DFT results

Task: estimate the r²SCAN result for Rb6AmO6 [R-3].
Answer: local magnetic moment on Am 3.38 μ_B

Q: What does r²SCAN give for tetragonal Sc2CoCu2 [I4/mmm, #139]?
A: The local magnetic moment on Sc is -0.20 μ_B and the local magnetic moment on Co is 1.25 μ_B.

Q: What does r2SCAN+U+rVV10 give for trigonal TlBaCrCl6 [P-31c, #163]?
A: The local magnetic moment on Cr is 2.75 μ_B.

Task: estimate the r2SCAN+rVV10 result for trigonal HgU2I6 [P-31m, #162].
Answer: local magnetic moment on U 2.84 μ_B

Task: estimate the r²SCAN result for monoclinic Zr4Fe2In5 [P2/m, #10].
Answer: local magnetic moment on Fe 1.72 μ_B

Task: estimate the r2SCAN+rVV10 result for triclinic C28H22CuN4O6 [P-1, #2].
Answer: local magnetic moment on Cu 0.68 μ_B

Task: estimate the r2SCAN+U result for tetragonal MnPaSi2O8 [I-4m2, #119].
Answer: local magnetic moment on Mn 3.73 μ_B

Task: estimate the r2SCAN+U result for tetragonal CuNiTeO6 [P42nm, #102].
Answer: local magnetic moment on Cu 0.99 μ_B and local magnetic moment on Ni -1.03 μ_B

Task: estimate the r2SCAN+U result for monoclinic Rb3Ba2UO6 [C2/m, #12].
Answer: local magnetic moment on U 0.91 μ_B

Task: estimate the r²SCAN result for tetragonal Nb4FeSi3 [I4/mcm, #140].
Answer: local magnetic moment on Fe 2.64 μ_B

Task: estimate the r²SCAN result for tetragonal Ni12IrPt3 [P4/mmm, #123].
Answer: local magnetic moment on Ir 0.83 μ_B

Task: estimate the r2SCAN+U+rVV10 result for monoclinic KMgTiBr6 [Cc, #9].
Answer: local magnetic moment on Ti 0.89 μ_B

Q: What does r2SCAN+U+rVV10 give for triclinic KMoH2Br8 [P-1, #2]?
A: The local magnetic moment on Mo is 1.11 μ_B.

Task: estimate the r²SCAN result for tetragonal MnNi6Zn [P4/mmm, #123].
Answer: local magnetic moment on Mn 3.48 μ_B and local magnetic moment on Zn -0.04 μ_B

Task: estimate the r²SCAN result for orthorhombic V2CoSi [Ama2, #40].
Answer: local magnetic moment on Co 0.85 μ_B

Task: estimate the r²SCAN result for BaBeUS4 [P21/m].
Answer: local magnetic moment on U 1.92 μ_B

Task: estimate the r²SCAN result for monoclinic Na3CrNp2N6 [C2/m, #12].
Answer: local magnetic moment on Cr 2.42 μ_B and local magnetic moment on Np 1.28 μ_B

Q: What does r²SCAN give for tetragonal Zr4CoSi [P4/mcc, #124]?
A: The local magnetic moment on Zr is 0.08 μ_B and the local magnetic moment on Co is -0.59 μ_B.

Task: estimate the r²SCAN result for tetragonal Cr2Ni9Ga [P4/mmm, #123].
Answer: local magnetic moment on Cr 2.50 μ_B

Task: estimate the r²SCAN result for orthorhombic Ba14SrMg [Amm2, #38].
Answer: local magnetic moment on Mg -0.10 μ_B

Q: What does r2SCAN+U give for CeZrF7 [P21]?
A: The local magnetic moment on Ce is 0.94 μ_B.

Q: What does r2SCAN+rVV10 give for monoclinic Tl3GdBr6 [P21/c, #14]?
A: The local magnetic moment on Gd is 6.97 μ_B.

Q: What does r²SCAN give for orthorhombic Sc8CoSn2 [Immm, #71]?
A: The local magnetic moment on Co is -1.06 μ_B and the local magnetic moment on Sn is -0.08 μ_B.

Task: estimate the r2SCAN+rVV10 result for orthorhombic BiMnSn2Se5 [Cmc21, #36].
Answer: local magnetic moment on Mn 3.90 μ_B